formula & symmetry & theory & result & measured \\
\hline
Al₄BeB₇ & P-6m2, hexagonal & r²SCAN & mass density 3.08 g/cm3; E_compound − E_competing phases 90 meV/atom; cohesion energy 5.10 eV atom⁻¹; D(EF) 0.11 per eV per atom & - \\
dithionitronium hexafluoroarsenate & C2/m, monoclinic & rev-vdW-DF2 & mass density 2.78 g/cm3; E_compound − E_competing phases 65 meV/atom & density 2.66 g/cm³ (monoclinic, single crystal, 293 K, X-ray density, X-ray diffraction) \\
V₄S₇ & P2₁/m, monoclinic & r²SCAN & mass density 2.62 g/cm3; E_compound − E_competing phases 34 meV/atom; cohesion energy 4.68 eV atom⁻¹; D(EF) 0.18 per eV per atom & - \\
Tl₂SiS₄ & P-1, triclinic & r2SCAN+rVV10 & mass density 5.17 g/cm3; E_compound − E_competing phases 21 meV/atom; cohesion energy 3.69 eV atom⁻¹ & - \\
Ni₅HfO₁₀B₂ & Pnma, orthorhombic & r2SCAN+U & mass density 6.17 g/cm3; E_compound − E_competing phases 2 meV/atom & - \\
fluorite-type barium dibromide & Fm-3m, cubic & r²SCAN & mass density 4.28 g/cm3; E_compound − E_competing phases -830 meV/atom; cohesion energy 4.11 eV atom⁻¹ & BaBr2 (Pnma): cohesive energy 275.8 kcal/mol; BaBr2 (orthorhombic, Pnma): density 4.781 g/cm³ (298 K) \\
AgIr₂HfMg₂ & P-3m1, trigonal & r²SCAN & mass density 12.09 g/cm3; E_compound − E_competing phases 76 meV/atom; cohesion energy 5.10 eV atom⁻¹; D(EF) 0.43 per eV per atom & - \\
AlCuSi₂As₄ & I-4, tetragonal & r²SCAN & mass density 4.40 g/cm3; E_compound − E_competing phases -5 meV/atom; cohesion energy 3.78 eV atom⁻¹ & - \\